formula	symmetry	system	method	remark	result
α-Al2O3	R-3c	F on O's site next to Y on Al's site, charge +1, atom: Y with 8 O at 2.03 to 3.06 Å and 1 F at 2.39 Å, part of the defect	HSE06 ΔSCF on r²SCAN geometries	such values missed their lab check, which had only other elements	Y 3d BE shift referenced to the yttrium-on-aluminum defect with charge 0 0.73 eV
rutile titanium(IV) oxide	-	Zn(Ti) center, total spin moment of 0 μB in the 0 charge state and 1 μB in the -1 charge state, with a metastable structure in the -1 charge state	DD-r²SCAN	one charge is never the lowest (negative U); depends on the cell's size; such values missed their lab check	Franck–Condon relaxation energy in charge state -1 after a vertical transition from charge state 0 0.46 eV
bilayer of GaSe-type In2SSe (S-In-In-Se from the bottom) on InSe in AbbA AccA stacking	-	stacking order: bottom → top, anions: uppercase, in-plane lattices: strained to match	optB86b-vdW	not checked against measurements	ΔV (top vacuum − bottom vacuum) 240.7 mV
MoF6(g) + 3/2 Si2H6(g) -> Mo(s) + 3 SiF2(g) + 9/2 H2(g)	-	-	optB88-vdW//rev-vdW-DF2	this method missed its lab check, putting depositions too far uphill	ΔEel for the reaction -1.90 eV; ΔG_rxn (200 °C, each gas at 1 bar) -5.38 eV; ΔG_rxn (300 °C, each gas at 1 bar) -6.04 eV; ΔG_rxn (400 °C, each gas at 1 bar) -6.70 eV
interstitial H in amorphous In-Ga oxide (In:Ga = 1:1)	-	180-atom sample no. 5	HISS + transition-state theory with r²SCAN prefactors	a learned potential made the glass; the activation energy is too high, to judge by measurements	log10 diffusion coefficient (cm²/s) of the defect with charge +1 at T = 100 °C -20.5
hexagonal 4H-SiC(0001) with one OH per top-layer Si	-	ordered monolayer of the aminosilane C10H16F9NSi (O-H* + R-SiMe2(NMe2) → O-SiMe2R* + HNMe2, R = 1H,1H,2H,2H-perfluorohexyl)	r²SCAN+rVV10 on rev-vdW-DF2 geometries	not checked against measurements; on the hexagonally stacked one of this polytype's two terraces; a small difference, which magnifies errors	differential reaction energy per molecule from 2.04 to 2.44 molecules/nm² (negative = favorable) 0.5 eV; differential reaction energy per molecule from 2.44 to 3.05 molecules/nm² (negative = favorable) -0.8 eV
reaction Ru(PhEt)(chd)* → Ru(PhEt)* + chd* on Ru(10-15) precovered with 11.8 H per nm²	-	1.69 nm² cell, PhEt: ethylbenzene, chd: 1,3-cyclohexadiene	RPBE//rev-vdW-DF2	the barrier may be far too high, as the top wasn't joined to the reactant; any barrier to entering the layer is left out; no saddle, as the path falls straight to the products	maximum energy along the proposed reaction path, relative to the gas-phase reactant 0.31 eV
Pca2₁ ZrO2 with 6.25% Ce on the cation sites	-	(001)-oriented film at +2% biaxial strain, single Zr30Ce2O64 special quasirandom structure	r²SCAN+rVV10	-	d_mean(Ce), bond length 2.282 angstrom